Computed values

Crystal & Space group & Case & Functional & Remark & Result \\
\hline
Ge2SiN4 & I-42d & neutral V_Ge center, relative to the pure elements, supercell of 28 atoms & PET-OMat-S (machine-learned potential) & - & ΔEf 7.8 eV \\
Hf5NbC6 & P-3m1 & Ta_Nb center, 1 of 4 replaced & r²SCAN+D3(BJ) & - & substitutional energy -0.2 eV \\
(11-20)-oriented Ti2CN surface & R-3m & 9.0 Å thin film & r²SCAN & - & workfunction 3.6 eV \\
PtS2 & - & neutral Pt vacancy in a sheet, under +2% of biaxial strain in its plane, 36-atom cell & GGA-PBEsol & - & electron affinity χ 5.0 eV \\
CsBi & P21/c & neutral Cs_i center, supercell size: 32 atoms, chemical potential limit: Cs-rich & r²SCAN+rVV10 & doubtful: it includes the strain energy of another functional's geometry & ΔEf 0.1 eV \\
GaAlS3 & C2/m & - & PET-MAD-S 1.6 (machine-learned potential) & - & compression modulus 79 GPa \\
ordered CuInS0.5Te0.5Se & C2 & - & PET-MAD-S 1.6 (machine-learned potential) & - & mean atomic volume 25 Å³/atom \\
Zn3AlGaO6 & Pm & - & WC & doubtful: it includes the strain energy of another functional's geometry & formation energy per atom -1.9 eV atom⁻¹ \\